Computed values

WC run on orthorhombic ScCoZn in Imma, orthorhombic (remark: doubtful: it includes the strain energy of another functional's geometry) finished: formation energy = -0.4 eV/atom
DFT (r2SCAN) run on tetragonal SnMoO4 in I41md, tetragonal finished: lattice parameter along the a axis = 6.648 Å, c-axis lattice parameter = 6.423 Å, D_calc = 6.521 g/cm3, mean nearest-neighbour distance = 2.025 Å, avg. distance from Mo to its 6 NNs = 2.037 Å
optB86b-vdW run on orthorhombic HfZrNb2 in Cmm2, orthorhombic finished: theoretical electronic band gap = 0.0 eV
DFT (r2SCAN) run on cubic YbPtSb in F-43m, cubic finished: formation energy = -1.1 eV/atom
hybrid DFT (HSE06) run on 4H-GeC in P63mc, hexagonal finished: cell volume per atom = 12 Å³ per atom
LAK run on Pb3SnTe4 in C2/m (remark: doubtful: it includes the strain energy of another functional's geometry) finished: formation energy = -0.4 eV/atom
DFT-PBEsol run on TaNbPd2 in Pccm, 2 + 2 superlattice finished: electronic density of states near the Fermi level (within about 0.4 eV) = 0.709 states/eV per atom
LAK run on orthorhombic Ta4CoNi in Cmme, orthorhombic, superlattice, 1/1 stacking finished: formation energy = -0.2 eV/atom